{"compound": "CaAg2SnS4", "space_group": "I-42m", "method": "PBEsol", "G_H [GPa]": 8.88, "Young's modulus (Voigt–Reuss–Hill average) [GPa]": 25.21, "elastic constant C11 [GPa]": 70.06, "elastic constant C12 [GPa]": 63.67, "elastic constant C13 [GPa]": 48.49}
{"compound": "CdSn4Se5", "space_group": "I4/m", "method": "PBEsol", "G_H [GPa]": 25.42, "Young's modulus (Voigt–Reuss–Hill average) [GPa]": 66.12, "elastic constant C11 [GPa]": 113.1, "elastic constant C12 [GPa]": 40.05, "elastic constant C13 [GPa]": 14.79, "elastic constant C33 [GPa]": 131.4}
{"compound": "Al5In2GaSb4As4", "space_group": "P1", "method": "SevenNet-l3i5+D3(BJ) (machine-learned potential)", "G_H [GPa]": 13.76, "Young's modulus (Voigt–Reuss–Hill average) [GPa]": 38.13, "maximum zone-centre phonon frequency ω_max of the modelled cell [cm⁻¹]": 368.3, "mixing energy relative to Al5Ga3Sb4As4 and Al5In3Sb4As4 in the Cm structure [meV/atom]": 1.765, "ν_VRH": 0.386, "hardness (Vickers, empirical estimate) [GPa]": 2.077}
{"compound": "Y4Pd2Ag", "space_group": "R-3m", "method": "PET-OMat-S (machine-learned potential)", "G_H [GPa]": 19.34, "Young's modulus (Voigt–Reuss–Hill average) [GPa]": 52.90, "elastic constant C11 [GPa]": 89.94, "elastic constant C12 [GPa]": 59.26, "elastic constant C13 [GPa]": 53.45, "elastic constant C33 [GPa]": 88.49}
{"compound": "Pd4Cu3Al2", "space_group": "P-3m1", "method": "PET-OMat-S (machine-learned potential)", "G_H [GPa]": 43.12, "Young's modulus (Voigt–Reuss–Hill average) [GPa]": 118.2, "elastic constant C11 [GPa]": 246.2, "elastic constant C12 [GPa]": 123.9, "elastic constant C13 [GPa]": 95.49, "elastic constant C33 [GPa]": 248.8}
{"compound": "Hf6Sn2Ge", "space_group": "P-62m", "method": "PET-OMAD-S (machine-learned potential)", "G_H [GPa]": 53.86, "Young's modulus (Voigt–Reuss–Hill average) [GPa]": 140.1, "elastic constant C11 [GPa]": 191.7, "elastic constant C12 [GPa]": 79.54, "elastic constant C13 [GPa]": 96.06, "elastic constant C33 [GPa]": 134.5}
{"compound": "Cs6BiSbTe6", "space_group": "R3m", "method": "MACE-MPA-0+D3(BJ) (machine-learned potential)", "G_H [GPa]": 6.44, "Young's modulus (Voigt–Reuss–Hill average) [GPa]": 16.10, "elastic constant C11 [GPa]": 16.83, "elastic constant C12 [GPa]": 4.77, "elastic constant C13 [GPa]": 6.67, "elastic constant C33 [GPa]": 30.79}
{"compound": "Ba3InSb2O9", "space_group": "P-3m1", "method": "MACE-MPA-0 (machine-learned potential)", "G_H [GPa]": 79.68, "Young's modulus (Voigt–Reuss–Hill average) [GPa]": 193.9, "elastic constant C11 [GPa]": 219.9, "elastic constant C12 [GPa]": 60.56, "elastic constant C13 [GPa]": 60.58, "elastic constant C33 [GPa]": 223.3}
{"compound": "BaBiBO4", "space_group": "C2/m", "method": "PBEsol", "G_H [GPa]": 26.74, "Young's modulus (Voigt–Reuss–Hill average) [GPa]": 68.56, "ν_VRH": 0.282, "isotropic aggregate V_P [km s⁻¹]": 3.650, "aggregate shear-wave velocity V_S [km s⁻¹]": 2.011}
{"compound": "Hf4Pd", "space_group": "I4/mmm", "method": "MACE-MPA-0 (machine-learned potential)", "G_H [GPa]": 43.07, "Young's modulus (Voigt–Reuss–Hill average) [GPa]": 115.6, "elastic constant C11 [GPa]": 194.6, "elastic constant C12 [GPa]": 73.91, "elastic constant C13 [GPa]": 108.1, "elastic constant C33 [GPa]": 137.0}
{"compound": "Sc5Sb2P2Se", "space_group": "C2/m", "method": "PET-OMat-S (machine-learned potential)", "G_H [GPa]": 46.07, "Young's modulus (Voigt–Reuss–Hill average) [GPa]": 115.5, "maximum zone-centre phonon frequency ω_max of the modelled cell [cm⁻¹]": 307.8, "mixing energy relative to Sc5Sb4Se and Sc5P4Se in the I4/m structure [meV/atom]": 44.74, "ν_VRH": 0.254, "isotropic aggregate V_P [km s⁻¹]": 5.484}
{"compound": "Ga2S2Se", "space_group": "I4_1md", "method": "PBEsol", "G_H [GPa]": 18.68, "Young's modulus (Voigt–Reuss–Hill average) [GPa]": 45.91, "elastic constant C11 [GPa]": 66.62, "elastic constant C12 [GPa]": 13.06, "elastic constant C13 [GPa]": 12.28, "elastic constant C33 [GPa]": 48.34}